DFT results

rhombohedral gallium(III) molybdate in No. 148 / r2SCAN+U / mean atomic volume: 16.3 Å³/atom
tetragonal ordered Cs₀.₁₂₅K₀.₈₇₅Si in No. 91 / r2SCAN+rVV10 / magnetization M: 0.00 μB/atom